Calculated properties

We ran PBEsol+DMFT on RhIr<sub>2</sub>VY<sub>2</sub> in C2/m and found that its largest long-lived d-shell local moment in the paramagnetic state is 0.258 μ_B, its largest instantaneous d-shell magnetic moment is 1.867 μ_B and its quasiparticle mass enhancement is 1.156.